Calculations on triclinic U3H2O10 (P-1, triclinic) with PBEsol yield a calculated widest gap near the Fermi level of 2.073 eV and a calculated gap between filled and empty levels of 2.073 eV.